Crystal, System, Theory, Remark, Result
reaction acac* + HI* → Hacac* + I* on Mo(110), "Hacac: acetylacetone (enol), acac: acetylacetonate", RPBE//rev-vdW-DF2, not checked against measurements, reaction energy (each species adsorbed separately) -1.11 eV
clean W(110) surface, "reaction [C4H10O3P]* + Mo(CO)6 → [C4H10O3P]Mo(CO)5* + CO at a full inhibitor layer of butylphosphonic acid (bound by BuPO3H2 → PC4H10O3* + ½ H2; 5.4 per nm²), less one molecule per cell,, 1.48 nm² supercell", optB88-vdW//r2SCAN+rVV10, not checked against measurements; the reference layer relaxed to a lower form, reaction energy (from the separated reactants to the adsorbed products) 1.30 eV
bare TiN(100) slab, "reaction MoF6 → MoF5* + F* at a full inhibitor layer of bis(dimethylamino)dimethylsilane (bound by SiMe2(NMe2)2 → SiC4H12N* + C2H6N*; 1.1 per nm²), 1.78 nm² supercell", optB88-vdW//r2SCAN+rVV10, not checked against measurements; its electronic state is in doubt, reaction energy (from the separated reactants to the adsorbed products) -5.98 eV
ethylcyclopentadiene dehydrogenation (EtCpH* → EtCp* + H*) on Ru(101̄5), EtCpH: 1-ethylcyclopentadiene, rev-vdW-DF2, not checked against measurements, reaction energy (each species adsorbed separately) -0.40 eV
Ge(001)-2x1:H, "reaction H* + H* → H2(g) (recombinative desorption) at neighbouring atoms of two dimers in one row (Ge-H and Ge-H), 2.56 nm² surface cell", HSE06-D3(BJ)//r2SCAN+rVV10, not checked against measurements, "reaction energy (to the separated products) 1.67 eV; reaction energy (to the adsorbed products, before desorption) 1.63 eV; desorption energy of the gaseous product 0.04 eV"
BHOC(CF₃)(CHC(CF₃)(O))* → hfac* + BH* on Cu(111), hfac: hexafluoroacetylacetonate, optB88-vdW//rev-vdW-DF2, not checked against measurements, reaction energy (each species adsorbed separately) 0.78 eV
CH₂CHCC(ads) → CHCHCC(ads) + H(ads) on IrAl(110) with mixed Al/Ir termination, -, optB88-vdW//rev-vdW-DF2, not checked against measurements, reaction energy (each species adsorbed separately) -0.33 eV
"H loss from cyclo[C(CHCH)CCHCHCH]* to the surface, giving cyclo[C(CCH)CCHCHCH]* + H*, on Ir(211)", -, optB88-vdW//rev-vdW-DF2, not checked against measurements, reaction energy (each species adsorbed separately) -0.25 eV
the reaction cyclo[C(CH2CH3)(SiH3)CHCHCHCH]* → cyclo[C(CH2CH3)(SiH2)CHCHCHCH]* + H* on Ni-terminated δ-Ni2Si(100) (axes b < a < c), -, r2SCAN+rVV10//rev-vdW-DF2, not checked against measurements, reaction energy (each species adsorbed separately) -0.22 eV
"loss of one H atom from adsorbed CH₃CH₂CH₂CH₃ to the surface, forming CH₃CH₂CH₂CH₂* and H*, on Si-terminated Mo₃Si(110)", -, optB88-vdW//rev-vdW-DF2, not checked against measurements, reaction energy (each species adsorbed separately) 0.22 eV
hydroxylated monoclinic ZrO₂(1̄11) with 4.5 bridging OH nm⁻², "reaction C6H11O* + H2O → C6H12O + OH* at a full inhibitor layer of 3-hexyne (bound by hexyne + H* → C6H11*; 3.0 per nm²), 1.33 nm² supercell", rev-vdW-DF2//r2SCAN+rVV10, r2SCAN+rVV10 missed its lab check on layers' densities and losses, "reaction energy (from the separated reactants to the adsorbed products) -0.23 eV; reaction energy (from the separated reactants to the separated products) 0.60 eV; reaction energy (from the separated reactants to the separated products, with the surface annealed) 0.42 eV; desorption energy of the gaseous product 0.83 eV"
carbon-doped oxide (SiCOH) with one CH3 for every three Si (amorphous Si₃₀C₁₀O₅₅H₃₀ model), "reaction Si-CH3 + H2 → Si-H + CH4 of one molecule with one Si-CH3 bond, one representative site, d(Si–C) = 1.83 Å, attacked Si bound to 3 O + 1 C, leaving C to 3 H + 1 Si, ∠Si–C–X = 110°, 111°, 112°", PBE0-D3(BJ) on r2SCAN+rVV10 geometries, the same calculation in r2SCAN+rVV10 missed its lab check on reaction energies; the glass is a bond-switching model, "reaction energy (from the free gas and the empty glass, with the by-product removed to the gas, negative if favourable) -0.04 eV"
surface reaction CH₃N(CH)CCH_ads → CH₃NCCH_ads + CH_ads at the Al/Co-terminated (110) surface of CoAl, -, optB88-vdW//rev-vdW-DF2, not checked against measurements, reaction energy (each species adsorbed separately) -0.15 eV
CHNH* dissociation to CNH* + H* over ε-TaN(101̄1) with N termination, -, optB88-vdW//rev-vdW-DF2, not checked against measurements, reaction energy (each species adsorbed separately) 0.23 eV
SiClI₂(ads) → SiI₂(ads) + Cl(ads) on Si-terminated tetragonal MoSi₂(112), -, rev-vdW-DF2, not checked against measurements; a pose with a barely broken bond is lower, reaction energy (each species adsorbed separately) -0.40 eV
CH₂C(N)N(ads) → CH₂CN(ads) + N(ads) on NiSi(111) with mixed Ni/Si termination, -, optB88-vdW//rev-vdW-DF2, not checked against measurements, reaction energy (each species adsorbed separately) -0.03 eV